Calculations on the N_{O}–Sc_{Zr} center in baddeleyite (ZrO2) (charge +4, at a 3-fold site of O, C1 symmetry, local vibrational mode: the 2nd highest of 2) with DFT (r2SCAN) (remark: the structure may be metastable in r2SCAN) yield a kinetic energy distribution (KED) fraction for the N atom in the defect of 0.63, a fraction of the mode's kinetic energy on an O atom 1.40 Å from the defect's N (larger fraction of 2 such atoms) of 0.17, a fraction of the mode's kinetic energy on an O atom 1.40 Å from the defect's N (smaller fraction of 2 such atoms) of 0.08 and a squared amplitude of the normalised mass-weighted eigenvector on one O atom at a distance of 1.50 Å from the defect N of 0.04. Calculations on the surface reaction CH2CCHC_ads → CHCCHC_ads + H_ads on single-crystal Ir(100) with RPBE//rev-vdW-DF2 (remark: not checked against measurements) yield a reaction energy E_rxn, non-interacting separate adsorbates of -0.55 eV. Calculations on interstitial H in non-crystalline In-Si oxide of metal ratio In:Si = 14:1 (sample #3, 152 atoms) with DD-PBE0 (remark: a learned potential made the glass; not checked against measurements) yield an E_CBM − ε(+1/-1) for the lowest-energy site at each q (hydride only at q = -1) of -0.79 eV and a CTL (+1/-1) depth from the CBM, most stable site at each charge of -0.63 eV. Calculations on a hydroxyl's H at interstitial H (charge +1) in amorphous In-Ga-Zn oxide (In:Ga:Zn = 3:2:1) with DFT (r2SCAN) (remark: such values missed their lab check, which had only other elements; a learned potential made the glass; some sites include a lasting rearrangement of the glass) yield a mean magnitude of the ²H quadrupolar coupling constant C_Q over 32 sites of 0.233 MHz, a smallest ²H NMR quadrupolar coupling magnitude C_Q in a set of 32 sites of 0.137 MHz, a ²H C_Q magnitude (max. of 32 sites) of 0.290 MHz, a ²H NQCC (C_Q) magnitude scatter (1σ, N = 32 sites) of 0.039 MHz, a mean abs(C_Q) for ²H over the 3 sites whose O is coordinated to 1 Ga + 1 Zn of 0.255 MHz and a size of the quadrupole coupling C_Q of ²H, mean over the 4 sites where its O is bonded to 2 In of 0.234 MHz.